AgAu₄I₄Cl [#24]
functional: r2SCAN meta-GGA
E_f: -0.16 eV/atom

CaBi₂O₆ [#136]
functional: r2SCAN meta-GGA
E_f: -1.45 eV/atom

lithium triniobate (LiNb₃O₈) [#14]
functional: HSE06 hybrid DFT
E_f: -2.72 eV/atom

Li₂Mg₂S₃ [#166]
functional: HSE06+D3
E_f: -1.63 eV/atom

GaSi₂P [#160]
functional: r2SCAN meta-GGA
E_f: -0.24 eV/atom

SrPd₂Ge [#166]
functional: r2SCAN meta-GGA
E_f: -0.69 eV/atom

ErHg₂In [#225]
functional: r2SCAN meta-GGA
E_f: -0.40 eV/atom

CsSnBi [#62]
functional: r2SCAN meta-GGA
E_f: -0.37 eV/atom